r2SCAN+rVV10 on rev-vdW-DF2 geometries predicts that an ordered monolayer of the thiol C10H5F17S (R-SH → RS* + ½ H2, R = 1H,1H,2H,2H-perfluorodecyl) on bare CoSi2(111), ending in a Si-Co-Si trilayer (remark: not checked against measurements; a small difference, which magnifies errors) has a ΔE per added molecule (2.34 → 2.73 molecules/nm², ΔE < 0 favorable) of -2.3 eV and a ΔE per added molecule (2.73 → 3.28 molecules/nm², ΔE < 0 favorable) of -2.3 eV.
BEEF-vdW on rev-vdW-DF2 geometries predicts that an ordered monolayer of the carboxylic acid C19H38O2 (R-COOH → RCOO* + ½ H2, R = octadecyl) on clean aluminum (111) surface (remark: not checked against measurements; a thicker slab binds a little more weakly; a small difference, which magnifies errors) has a ΔE per added molecule (3.63 → 4.15 molecules/nm², ΔE < 0 favorable) of -2.4 eV and a ΔE per added molecule (4.15 → 4.84 molecules/nm², ΔE < 0 favorable) of -1.2 eV.
rev-vdW-DF2 gives an ordered monolayer of the aminosilane C10H17NSi (O-H* + R-SiMe2(NMe2) → O-SiMe2R* + HNMe2, R = phenyl) on Si(111), with one OH on each top Si atom (remark: not checked against measurements; a small difference, which magnifies errors) a ΔE per added molecule (2.23 → 2.61 molecules/nm², ΔE < 0 favorable) of -0.5 eV.
BEEF-vdW on rev-vdW-DF2 geometries predicts that an ordered monolayer of the sulfonic acid C8H18O3S (R-SO3H → RSO3* + ½ H2, R = octyl) on clean TiN(100) (remark: not checked against measurements; a small difference, which magnifies errors) has a ΔE per added molecule (3.20 → 3.74 molecules/nm², ΔE < 0 favorable) of -1.4 eV and a ΔE per added molecule (3.74 → 4.48 molecules/nm², ΔE < 0 favorable) of -3.2 eV.
BEEF-vdW on rev-vdW-DF2 geometries predicts that an ordered monolayer of the amine C6H7N (R-NH2 → RNH2*, R = phenyl) on clean ZrN(100) (remark: not checked against measurements; a small difference, which magnifies errors) has a ΔE per added molecule (3.18 → 3.82 molecules/nm², ΔE < 0 favorable) of -0.3 eV and a ΔE per added molecule (3.82 → 4.77 molecules/nm², ΔE < 0 favorable) of -0.2 eV.
r2SCAN+rVV10 on rev-vdW-DF2 geometries predicts that an ordered monolayer of the alcohol C10H5F17O (R-OH → RO* + ½ H2, R = 1H,1H,2H,2H-perfluorodecyl) on clean copper (100) surface (remark: not checked against measurements; a small difference, which magnifies errors) has a ΔE per added molecule (2.25 → 2.63 molecules/nm², ΔE < 0 favorable) of -1.6 eV and a ΔE per added molecule (2.63 → 3.16 molecules/nm², ΔE < 0 favorable) of -1.2 eV.
r2SCAN+rVV10 on rev-vdW-DF2 geometries predicts that an ordered monolayer of the carboxylic acid C7HF5O2 (R-COOH → RCOO* + ½ H2, R = pentafluorophenyl) on clean NiAl(110) (remark: not checked against measurements; a small difference, which magnifies errors) has a ΔE per added molecule (2.89 → 3.46 molecules/nm², ΔE < 0 favorable) of -2.3 eV and a ΔE per added molecule (3.46 → 4.33 molecules/nm², ΔE < 0 favorable) of -2.4 eV.
BEEF-vdW on rev-vdW-DF2 geometries gives an ordered monolayer of the sulfonic acid C18H38O3S (R-SO3H → RSO3* + H*, R = octadecyl, H* on a surface anion) on unpassivated (110) face of rutile-structured TiO2 (remark: not checked against measurements; sensitive to the slab's thickness; a small difference, which magnifies errors; at one density or more, not every molecule is bonded to the surface; at one density or more, protons moved, so the layer isn't quite the equation's product) a ΔE per added molecule (3.49 → 5.23 molecules/nm², ΔE < 0 favorable) of -1.2 eV.
optB88-vdW on rev-vdW-DF2 geometries gives an ordered monolayer of the alkyne C20H38 (R-C≡CH → RCC* + ½ H2, R = octadecyl) on clean iridium (111) surface (remark: not checked against measurements; a thicker slab probably binds a little more strongly; a small difference, which magnifies errors) a ΔE per added molecule (3.93 → 4.49 molecules/nm², ΔE < 0 favorable) of -2.6 eV and a ΔE per added molecule (4.49 → 5.24 molecules/nm², ΔE < 0 favorable) of -1.8 eV.
rev-vdW-DF2 gives an ordered monolayer of the sulfonic acid C8H18O3S (R-SO3H → RSO3* + ½ H2, R = octyl) on clean gold (111) surface (remark: not checked against measurements; without the herringbone reconstruction; a small difference, which magnifies errors) a ΔE per added molecule (3.43 → 3.92 molecules/nm², ΔE < 0 favorable) of -1.0 eV and a ΔE per added molecule (3.92 → 4.58 molecules/nm², ΔE < 0 favorable) of -1.1 eV.
r2SCAN+rVV10 on rev-vdW-DF2 geometries predicts that an ordered monolayer of the amine C10H6F17N (R-NH2 → RNH2*, R = 1H,1H,2H,2H-perfluorodecyl) on clean tantalum (110) surface (remark: not checked against measurements; a small difference, which magnifies errors) has a ΔE per added molecule (2.61 → 3.26 molecules/nm², ΔE < 0 favorable) of -1.6 eV and a ΔE per added molecule (3.26 → 3.72 molecules/nm², ΔE < 0 favorable) of -2.0 eV.
r2SCAN+rVV10 on rev-vdW-DF2 geometries gives an ordered monolayer of the thiol C2H6S (R-SH → RS* + ½ H2, R = ethyl) on bare RuAl(110) (remark: not checked against measurements; r2SCAN+rVV10's magnetism here may be an artefact; a small difference, which magnifies errors) a ΔE per added molecule (3.19 → 3.99 molecules/nm², ΔE < 0 favorable) of -2.9 eV and a ΔE per added molecule (3.99 → 5.32 molecules/nm², ΔE < 0 favorable) of -1.7 eV.
BEEF-vdW on rev-vdW-DF2 geometries predicts that an ordered monolayer of the alcohol C18H38O (R-OH → RO* + ½ H2, R = octadecyl) on bare Rh(111) (remark: not checked against measurements; a small difference, which magnifies errors) has a ΔE per added molecule (4.02 → 4.60 molecules/nm², ΔE < 0 favorable) of -0.2 eV and a ΔE per added molecule (4.60 → 5.36 molecules/nm², ΔE < 0 favorable) of -1.6 eV.
BEEF-vdW on rev-vdW-DF2 geometries gives an ordered monolayer of the amine C4H11N (R-NH2 → RNH2*, R = butyl) on clean niobium (110) surface (remark: not checked against measurements; a small difference, which magnifies errors) a ΔE per added molecule (3.72 → 4.34 molecules/nm², ΔE < 0 favorable) of -1.3 eV and a ΔE per added molecule (4.34 → 5.21 molecules/nm², ΔE < 0 favorable) of 0.1 eV.
optB88-vdW on rev-vdW-DF2 geometries gives an ordered monolayer of the alcohol C8H18O (R-OH → RO* + H*, R = octyl, H* on a surface anion) on bare AlN(10-10) (remark: not checked against measurements; a small difference, which magnifies errors) a ΔE per added molecule (2.59 → 3.24 molecules/nm², ΔE < 0 favorable) of -4.2 eV and a ΔE per added molecule (3.24 → 4.32 molecules/nm², ΔE < 0 favorable) of -4.1 eV.
rev-vdW-DF2 predicts that an ordered monolayer of the carboxylic acid C13H26O2 (R-COOH → RCOO* + ½ H2, R = dodecyl) on bare Pt(111) (remark: not checked against measurements; a small difference, which magnifies errors) has a ΔE per added molecule (3.75 → 4.28 molecules/nm², ΔE < 0 favorable) of -1.3 eV and a ΔE per added molecule (4.28 → 5.00 molecules/nm², ΔE < 0 favorable) of -0.7 eV.
optB88-vdW on rev-vdW-DF2 geometries predicts that an ordered monolayer of the aminosilane C16H37NSi (O-H* + R-SiMe2(NMe2) → O-SiMe2R* + HNMe2, R = dodecyl) on hydroxylated wurtzite ZnO(0001), with 5.6 bridging OH per nm² (remark: not checked against measurements; the polar slab has an unscreened field; a small difference, which magnifies errors) has a ΔE per added molecule (2.22 → 2.77 molecules/nm², ΔE < 0 favorable) of -2.5 eV.
r2SCAN+rVV10 on rev-vdW-DF2 geometries gives an ordered monolayer of the amine C8H19N (R-NH2 → RNH2*, R = octyl) on clean β-Mo2N-structure W2N(001), tetragonal phase (remark: not checked against measurements; the uncoated surface has a lower, rebuilt form; a small difference, which magnifies errors) a ΔE per added molecule (3.64 → 5.46 molecules/nm², ΔE < 0 favorable) of -1.7 eV.
optB88-vdW on rev-vdW-DF2 geometries predicts that an ordered monolayer of the sulfonic acid C6H6O3S (R-SO3H → RSO3* + ½ H2, R = phenyl) on clean ruthenium (0001) surface (remark: not checked against measurements; a small difference, which magnifies errors) has a ΔE per added molecule (3.17 → 3.97 molecules/nm², ΔE < 0 favorable) of -3.0 eV and a ΔE per added molecule (3.97 → 4.54 molecules/nm², ΔE < 0 favorable) of -2.6 eV.
r2SCAN+rVV10 on rev-vdW-DF2 geometries predicts that an ordered monolayer of the alcohol C10H5F17O (R-OH → RO* + H*, R = 1H,1H,2H,2H-perfluorodecyl, H* on a surface anion) on clean hexagonal La2O3(0001) (remark: not checked against measurements; a small difference, which magnifies errors; at one density or more, includes a rearrangement of the surface) has a ΔE per added molecule (2.49 → 2.99 molecules/nm², ΔE < 0 favorable) of -3.2 eV and a ΔE per added molecule (2.99 → 3.74 molecules/nm², ΔE < 0 favorable) of -2.4 eV.
BEEF-vdW on rev-vdW-DF2 geometries gives an ordered monolayer of C6H6O (R-OH → RO* + H*, R = phenyl, H* on a surface anion) on bare tetragonal SrTiO3(001), SrO-ended (remark: not checked against measurements; a small difference, which magnifies errors) a ΔE per added molecule (2.20 → 3.30 molecules/nm², ΔE < 0 favorable) of -1.1 eV and a ΔE per added molecule (3.30 → 4.95 molecules/nm², ΔE < 0 favorable) of -0.7 eV.
r2SCAN+rVV10 on rev-vdW-DF2 geometries predicts that an ordered monolayer of the amine C10H6F17N (R-NH2 → RNH2*, R = 1H,1H,2H,2H-perfluorodecyl) on clean titanium (0001) surface (remark: not checked against measurements; r2SCAN+rVV10's magnetism here may be an artefact; a small difference, which magnifies errors; at one density or more, without spin, though the layer may be magnetic) has a ΔE per added molecule (2.25 → 2.69 molecules/nm², ΔE < 0 favorable) of -2.7 eV and a ΔE per added molecule (2.69 → 3.37 molecules/nm², ΔE < 0 favorable) of -1.7 eV.
BEEF-vdW on rev-vdW-DF2 geometries gives an ordered monolayer of the phosphonic acid C12H27O3P (R-PO(OH)2 → RPO3H* + H*, R = dodecyl, H* on a surface anion) on bare MgO(100) (remark: not checked against measurements; a small difference, which magnifies errors; at one density or more, protons moved, so the layer isn't quite the equation's product; at one density or more, the molecules pull a cation off the surface, and may etch it) a ΔE per added molecule (3.79 → 4.55 molecules/nm², ΔE < 0 favorable) of -4.6 eV.
rev-vdW-DF2 predicts that an ordered monolayer of the amine C12H27N (R-NH2 → RNH2*, R = dodecyl) on bare α-Al2O3(1-102) (remark: not checked against measurements; a small difference, which magnifies errors) has a ΔE per added molecule (2.74 → 4.11 molecules/nm², ΔE < 0 favorable) of -2.8 eV.